{"compound": "Nb", "space_group": "Pmma, No. 51", "method": "DFT-r2SCAN", "total magnetic moment per atom [Bohr magnetons per atom]": 0.00}
{"compound": "Cs₂S", "space_group": "I4/mcm, No. 140", "method": "r²SCAN+rVV10", "total magnetic moment per atom [Bohr magnetons per atom]": 0.00}
{"compound": "Ta3Pt", "space_group": "Pm-3n", "method": "DFT-r2SCAN", "total magnetic moment per atom [Bohr magnetons per atom]": 0.00}
{"compound": "TaZnGa₂", "space_group": "Cmmm, No. 65", "method": "DFT-PBEsol", "total magnetic moment per atom [Bohr magnetons per atom]": 0.00}
{"compound": "BaRu₂P₂", "space_group": "I4/mmm, No. 139", "method": "DFT-r2SCAN", "total magnetic moment per atom [Bohr magnetons per atom]": 0.00}
{"compound": "Ba₃Pd(PF₆)₈", "space_group": "Amm2, No. 38", "method": "HSE06+D3", "total magnetic moment per atom [Bohr magnetons per atom]": 0.00}
{"compound": "BaCu4Ag", "space_group": "Cmmm", "method": "DFT-r2SCAN", "total magnetic moment per atom [Bohr magnetons per atom]": 0.00}
{"compound": "Ti₈NiIn₃B₁₂", "space_group": "P3̄, No. 147", "method": "DFT-r2SCAN", "total magnetic moment per atom [Bohr magnetons per atom]": 0.00}
{"compound": "Lu₃CuO₆", "space_group": "P1̄, No. 2", "method": "r²SCAN+U+rVV10", "total magnetic moment per atom [Bohr magnetons per atom]": 0.00}
{"compound": "LuGe₂", "space_group": "I4₁/amd, No. 141", "method": "DFT-r2SCAN", "total magnetic moment per atom [Bohr magnetons per atom]": 0.00}
{"compound": "Bi2Pt2O7", "space_group": "Fd-3m", "method": "DFT-r2SCAN", "total magnetic moment per atom [Bohr magnetons per atom]": 0.00}
{"compound": "CsCuAl3Si", "space_group": "P4/nmm", "method": "r²SCAN+rVV10", "total magnetic moment per atom [Bohr magnetons per atom]": 0.00}
{"compound": "Sr16PdSn7O32", "space_group": "P2/m", "method": "r²SCANh", "total magnetic moment per atom [Bohr magnetons per atom]": 0.00}
{"compound": "Pt₂B", "space_group": "P3̄m1, No. 164", "method": "vdW-DF-cx", "total magnetic moment per atom [Bohr magnetons per atom]": 0.00}
{"compound": "Tl₂Ge₂Te₃", "space_group": "R3̄m, No. 166", "method": "DFT-r2SCAN", "total magnetic moment per atom [Bohr magnetons per atom]": 0.00}
{"compound": "GaWTe₃", "space_group": "P3, No. 143", "method": "r²SCAN+D4", "total magnetic moment per atom [Bohr magnetons per atom]": 0.00}
{"compound": "AlO(OH)", "space_group": "Cm, No. 8", "method": "DFT-r2SCAN", "total magnetic moment per atom [Bohr magnetons per atom]": 0.00}
{"compound": "KHf₃N₄", "space_group": "R3m, No. 160", "method": "DFT-r2SCAN", "total magnetic moment per atom [Bohr magnetons per atom]": 0.00}
{"compound": "LiNbO3-type PbNiO₃", "method": "DFT-HSE06", "total magnetic moment per atom [Bohr magnetons per atom]": 0.00}
{"compound": "YSiTe₃", "space_group": "P2₁/c, No. 14", "method": "r²SCAN+rVV10", "total magnetic moment per atom [Bohr magnetons per atom]": 0.00}
{"compound": "Rb₃W₂O₈", "space_group": "C2/m, No. 12", "method": "DFT-r2SCAN", "remark": "the magnetic order is undecided", "total magnetic moment per atom [Bohr magnetons per atom]": 0.08}
{"compound": "MgB₇", "space_group": "Imma, No. 74", "method": "r²SCAN+rVV10", "total magnetic moment per atom [Bohr magnetons per atom]": 0.00}
{"compound": "Mg₃Co₄Al₈", "space_group": "Fm3̄m, No. 225", "method": "DFT-r2SCAN", "total magnetic moment per atom [Bohr magnetons per atom]": 0.01}
{"compound": "CaLu₁₄W₈TcO₄₈", "space_group": "P1, No. 1", "method": "DFT-r2SCAN", "total magnetic moment per atom [Bohr magnetons per atom]": 0.00}
{"compound": "CsSr₅N₁₀", "space_group": "Cmmm, No. 65", "method": "r²SCAN+rVV10", "total magnetic moment per atom [Bohr magnetons per atom]": 0.00}
{"compound": "Sc₆UN₈", "space_group": "Fm3̄m, No. 225", "method": "DFT-r2SCAN", "total magnetic moment per atom [Bohr magnetons per atom]": 0.00}
{"compound": "Zr₂SbN₂", "space_group": "P3̄m1, No. 164", "method": "DFT-r2SCAN", "total magnetic moment per atom [Bohr magnetons per atom]": 0.00}
{"compound": "WFeAl₄", "space_group": "P4/mmm, No. 123", "method": "DFT-r2SCAN", "total magnetic moment per atom [Bohr magnetons per atom]": 0.00}
{"compound": "La₂Th", "space_group": "I4/mmm, No. 139", "method": "r²SCAN+rVV10", "total magnetic moment per atom [Bohr magnetons per atom]": 0.00}
{"compound": "PdCu3", "space_group": "P4/nmm", "method": "DFT-r2SCAN", "total magnetic moment per atom [Bohr magnetons per atom]": 0.00}
{"compound": "LiZnGaAs2", "space_group": "P-4m2", "method": "r²SCAN+rVV10", "total magnetic moment per atom [Bohr magnetons per atom]": 0.00}
{"compound": "Ga₃₈AsN₃₇", "space_group": "P3, No. 143", "method": "DFT-r2SCAN", "total magnetic moment per atom [Bohr magnetons per atom]": 0.00}